DFT results

C₁₉H₁₂ClF₃O₃ [P1̄] | r2SCAN+rVV10 | volume per atom: 10.3 Å³ per atom
Ga₆LaNi₆ [Immm] | r2SCAN meta-GGA | main component Vzz of the EFG tensor at La: -8.63 ×10²¹ V/m² | electric field gradient asymmetry η at the lanthanum nucleus: 0.56 | unsigned quadrupole coupling constant (QCC) of La: 43.0 MHz | highest pure quadrupole resonance frequency of lanthanum: 8.91 MHz
AgBa₃NbS₆ [R3̄c] | HSE06 hybrid DFT | calculated electronic band gap: 1.44 eV
Hf₃N₄Y [P6₃/mmc] | r2SCAN meta-GGA | stiffness coefficient c11: 454 GPa | stiffness coefficient c12: 132 GPa | stiffness coefficient c13: 141 GPa | stiffness coefficient c33: 448 GPa | stiffness coefficient c44: 171 GPa
K2PmTbO4 [P2/m] | r2SCAN shifted to the HSE06 gap | RI (long-wavelength limit): 1.82 | ε∞: 3.32 | n at 589 nm: 1.85 | zero-frequency electronic birefringence Δn(0): 0.084 | birefringence value (Δn) at λ = 589 nm: 0.091 | Abbe number Vd: 39
Ba2MgGe2O7 [P-421m] | r2SCAN shifted to the HSE06 gap | ordinary index no at 589 nm (E ⊥ c): 1.72 | refractive index for 589 nm light polarised parallel to the c-axis: 1.76
As₂Ge₂Sr [P4₂mc] | r2SCAN + spin-orbit coupling | valence-band spin-splitting energy: 0.00 meV | spin splitting of the conduction band: 11 meV
MnRbSe₃U [Cmcm] | r2SCAN+rVV10 | average volume of rubidium atoms by Bader partitioning: 28.2 Å3 | average volume of manganese atoms by Bader partitioning: 14.5 Å3 | average volume of uranium atoms by Bader partitioning: 21.6 Å3 | average volume of selenium atoms by Bader partitioning: 36.6 Å3
BaF₇GaMn [C2/c] | r2SCAN+U | stiffness coefficient c11: 96.6 GPa | stiffness coefficient c12: 59.2 GPa | stiffness coefficient c13: 44.0 GPa | stiffness coefficient c22: 118 GPa | stiffness coefficient c23: 46.8 GPa | stiffness coefficient c33: 131 GPa
MnN [C2/m] | r2SCAN meta-GGA | nearest-neighbour Mn–N distance: 1.95 Å
Bi₂CoNiZr₄ [Pm] | r2SCAN meta-GGA | volume per atom: 20.9 Å³ per atom
TlSb [C2/m] | r2SCAN+rVV10 | reflectivity at 450 nm: 61 % | reflectivity at 550 nm: 58 % | reflectivity at 633 nm: 55 % | reflectivity at 650 nm: 54 %
Be₃Os [I4/mmm] | HSE06 hybrid DFT | calculated direct band gap: 1.84 eV | calculated band gap with SOC: 0.65 eV | calculated lowest direct bandgap including spin-orbit interaction: 1.72 eV
Ca₅Rh₃ [P6₃/mcm] | r2SCAN meta-GGA | average Ca Bader charge: 1.23 e | average Rh Bader charge: -2.05 e
SrMnGa3 [Pm-3m] | r2SCAN meta-GGA | magnetization M: 0.00 μB per atom
TaNb2Pd [Cmmm] | r2SCAN meta-GGA | main component Vzz of the EFG tensor at Ta: -5.63 ×10²¹ V/m² | electric field gradient asymmetry η at the tantalum nucleus: 0.79 | unsigned quadrupole coupling constant (QCC) of Ta: 431 MHz | highest pure quadrupole resonance frequency of tantalum: 86.3 MHz | main component Vzz of the EFG tensor at Nb: 4.29 ×10²¹ V/m² | electric field gradient asymmetry η at the niobium nucleus: 0.09